Formula & Space group & Case & Functional & Calculated bandgap energy [eV] & experiment \\
\hline
orthorhombic FeSi2 & - & +3% biaxial strain in the (100) plane, other dimensions held & PBEsol0 & 2.21 & unstrained FeSi2 (orthorhombic β, Cmce): band gap = 0.85 eV (298 K, direct) \\
La4Bi3Te & P2/c, No. 13 & - & HISS & 0.00 & - \\